Calculated properties

## monoclinic ZrO2, F_i–H_i, charge +1, spin 1/2, about C1 symmetry, nucleus: Zr with 7 O at 2.06 to 2.33 Å and 1 F at 2.25 Å, 2.23 Å from the atom with the most spin
r2SCAN on HSE06 geometries results
quadrupole coupling eQVzz/h of ⁹¹Zr: 26.3 MHz
net spin on the atom (in its Voronoi cell): -0.003 electrons